Calculated properties

| Formula | Space group | Theory | Density of states within about 0.4 eV of the Fermi level [states/eV per atom] |
|---|---|---|---|
| ZrWS$_4$ | Pc | r2SCAN meta-GGA | 0.384 |
| ordered Ta$_{0.5}$Nb$_{0.5}$N | Pmm2 | DFT (PBEsol) | 0.093 |